Simulation summary

Calculations on rhombohedral ZnGeN2(11-20) in R3m, no. 160 (thickness t = 6.4 Å) with DFT (PBE) yield a surface energy per unit area of 1.08 J m-2.
Calculations on the (11-20) surface of CuGaS2 in P3m1 (5.7 Å film) with MACE-MPA-0 (machine-learned potential) yield a surface energy per unit area of 0.30 J m-2.
With r2SCAN meta-GGA, we obtain for monoclinic ordered GeSe0.5Te0.5(010) in Cm, no. 8 (thickness t = 10.1 Å) a surface energy per unit area of 0.33 J m-2.
Calculations on hexagonal Sc2In(10-10) in P63/mmc, no. 194 (thickness t = 4.3 Å) with MACE-MPA-0 (machine-learned potential) yield a surface energy per unit area of 1.18 J m-2.
Calculations on rhombohedral Al2CS(11-20) in R3m, no. 160 (thickness t = 6.9 Å) with DFT (PBE) yield a surface energy per unit area of 1.17 J m-2.
With DFT (PBE), we obtain for trigonal ordered In0.25Al0.75N(11-20) in P3m1, no. 156 (thickness t = 6.4 Å) (remark: doubtful: it includes the strain energy of another functional's geometry) a surface energy per unit area of 1.63 J m-2.
Calculations on monoclinic ordered Hf0.5Ti0.5O2(010) in Pc, no. 7 (thickness t = 5.0 Å) with vdW-DF-cx (remark: doubtful: it includes the strain energy of another functional's geometry) yield a surface energy per unit area of 1.11 J m-2.
With PET-OMAD-S (machine-learned potential), we obtain for the (110) surface of rock-salt ZrN in Fm-3m (8.1 Å film) a surface energy per unit area of 2.84 J m-2.
Calculations on orthorhombic Al3NPAs(010) in Imm2, no. 44 (thickness t = 7.4 Å) with r2SCAN meta-GGA yield a surface energy per unit area of 0.83 J m-2.
With DFT (PBEsol), we obtain for Heusler MnCo2Si(110) in Fm-3m, no. 225 (thickness t = 5.9 Å) a surface energy per unit area of 2.48 J m-2.
With DFT (PBE), we obtain for wurtzite ZnSe(10-10) in P63mc, no. 186 (thickness t = 7.0 Å) a surface energy per unit area of 0.27 J m-2. As measured, ZnSe (F-43m) has a surface energy of 0.6 J/m² ((110) face, fracture energy, fracture experiments).
With WC, we obtain for orthorhombic ordered InP0.5As0.5(100) in Pmn21, no. 31 (thickness t = 6.4 Å) (remark: doubtful: it includes the strain energy of another functional's geometry) a surface energy per unit area of 0.63 J m-2.
With DFT (PBEsol), we obtain for the (11-20) surface plane of greenockite (CdS) (thickness t = 10.3 Å) a surface energy per unit area of 0.39 J m-2.
Calculations on fluorite-type CoSi2(111) in Fm-3m, no. 225 (thickness t = 12.3 Å) with PET-OMat-S (machine-learned potential) yield a surface energy per unit area of 1.28 J m-2.
Calculations on orthorhombic In2GaAs2Sb(100) in Imm2, no. 44 (thickness t = 6.5 Å) with vdW-DF2 (remark: doubtful: it includes the strain energy of another functional's geometry) yield a surface energy per unit area of 0.43 J m-2.
Calculations on rhombohedral PdNi(11-20) in R-3m, no. 166 (thickness t = 6.7 Å) with DFT (PBEsol) (remark: doubtful: it includes the strain energy of another functional's geometry) yield a surface energy per unit area of 2.26 J m-2.
With WC, we obtain for the (110) surface of TaNb3 in Fm-3m (6.9 Å film) (remark: doubtful: it includes the strain energy of another functional's geometry) a surface energy per unit area of 2.37 J m-2.
With DFT (PBE), we obtain for monoclinic FeCoB2(010) in P21/m, no. 11 (thickness t = 4.5 Å) a surface energy per unit area of 3.07 J m-2.
Calculations on hexagonal BaPtSb(11-20) in P-6m2, no. 187 (thickness t = 6.9 Å) with r2SCAN meta-GGA (remark: doubtful: it includes the strain energy of another functional's geometry) yield a surface energy per unit area of 0.83 J m-2.
Calculations on tetragonal LaSbTe(101) in P4/nmm, no. 129 (thickness t = 7.9 Å) with optB88-vdW (remark: doubtful: it includes the strain energy of another functional's geometry) yield a surface energy per unit area of 0.72 J m-2.
With DFT (PBE), we obtain for orthorhombic TiNiSi2(100) in Pmn21, no. 31 (thickness t = 3.8 Å) a surface energy per unit area of 1.44 J m-2.
With DFT (PBEsol), we obtain for TiN(001) (thickness t = 8.4 Å) a surface energy per unit area of 1.54 J m-2.
With revTPSS, we obtain for orthorhombic MgCO3(110) in Pnma, no. 62 (thickness t = 4.7 Å) (remark: doubtful: it includes the strain energy of another functional's geometry) a surface energy per unit area of 0.56 J m-2.
With DFT-LDA, we obtain for tetragonal RhO2(100) in P42/mnm, no. 136 (thickness t = 11.2 Å) (remark: doubtful: it includes the strain energy of another functional's geometry) a surface energy per unit area of 2.10 J m-2.